Computed values

- (0001) face of beta-Si$_3$N$_4$ bearing 6.0 NH$_2$ and 6.0 NH species per square nanometre, surface N atom (bonded to 2 Si, and to Hf of the adsorbate; 1.4 Å below the adsorbate-free surface's top heavy atom) beside the adsorbed product of the step Hf-N-H* + Ti(NMe2)4 → Hf-N-Ti(NMe2)3* + HNMe2 (earlier: HfCl4 binds at N-H and loses Cl as HCl, then NH3 replaces the grafted group's Cl with NH2, releasing HCl (three times)), surface concentration Γ = 0.67 nm⁻²: HSE06 ΔSCF on r2SCAN+rVV10 geometries (remark: its lab check passed, but had no case like this; the product may have lower forms) N 1s XPS binding energy referred to the vacuum level of the surface before adsorption and calibrated to a single measured peak 399.56 eV, ΔBE(N 1s) vs. the substrate peak -0.88 eV